the reactant complex of the gas-phase ligand exchange BHCl2 + BH3 → BH2Cl + BH2Cl (singlet) was studied in ωB97X-D3(BJ), where its d(B–Cl) for the bond broken by the reaction equals 1.77 Å, its MBO(B–Cl) for the bond broken during the reaction equals 1.29, its d(B–H) for the bond broken by the reaction equals 1.30 Å, its MBO(B–H) for the bond broken during the reaction equals 0.49, its r(B–H) for the bond made in the reaction equals 1.35 Å and its B-H MBO (bond formed on reaction) equals 0.45.